DFT results

Crystal	Symmetry	Functional	Elastic stiffness constant C44 [GPa]	ν_VRH	Polycrystalline longitudinal sound velocity [km/s]	Transverse elastic wave velocity in the polycrystal [km/s]	Elastic Debye temperature θ_D [K]
Hg4SSeTe2	P3m1	Stillinger-Weber (force field)	15.23	0.350	2.946	1.415	152.6